Computed values

compound	system	theory	remark	Cl 2p3/2 core-electron binding energy shift (ΔCEBE) relative to Cl bound to Hf in an isolated HfCl4 molecule once the adsorbate-free substrate's work function is added [eV]
bare Ru(0001)	Cl atom (bonded to Hf, and to Ru of the surface; one of 3 alike) of intact adsorbed HfCl4, coverage 0.99 per nm²	PBEsol ΔSCF on r2SCAN+rVV10 geometries	not checked against measurements	-2.35